Calculated properties

DFT (r2SCAN) gives the (111) surface plane of W₄Ni₂C (No. 227) (no spin) an E_surf of 2.94 J/m^2. DFT-PBEsol gives ZrNiSi₂ (No. 63) a shear modulus of 76 GPa and a Young's modulus of 199 GPa. DFT-PBEsol predicts that Ti₂CoNi (No. 123) has an E_f of -0.38 eV per atom. r2SCAN (on a learned potential's structures, which DFT didn't relax again where its forces were small, with any size correction from that potential's own relaxations) gives orthorhombic CaTa₂O₆ (remark: here with no correction for the supercell's size) a 3D O vacancy migration barrier of 1.33 eV. DFT (r2SCAN) predicts that the (103) surface plane of V₄W₃ (No. 139) has an electron work function of 4.12 eV. DFT (r2SCAN) predicts that Be7Al8ReSi8N24 (P1) has a volume of 9.2 Å³ per atom. hybrid DFT (HSE06) gives MgGa₂SiN₄ (No. 121) a minimum vertical separation between the two lowest conduction bands near the CBM (HSE06, up to 5 eV) of 0.40 eV. DFT (r2SCAN) gives UCu₅Al₇ (No. 44) a magnetic moment of 0.00 μ_B/atom. DFT (r2SCAN) predicts that layered LiCoO₂ has a magnetic moment of 0.00 μ_B/atom. DFT (r2SCAN) predicts that FeSb₃ (No. 204) has an E_f of 0.05 eV per atom. r2SCAN+rVV10 predicts that Zr₂SeS₂ (No. 12) has a theoretical density of 5.10 g/cc, an E_compound − E_competing phases of 11 meV/atom, an E_coh of 5.95 eV per atom and a DOS at the Fermi level of 0.45 per eV per atom. r2SCAN+U predicts that La₂MgMnO₆ (No. 14) has a largest local moment of 2.57 μ_B, a saturation magnetisation μ_0M_s of 0.00 T and a lowest energy among non-FM spin configurations, referenced to FM of -3 meV per magnetic atom.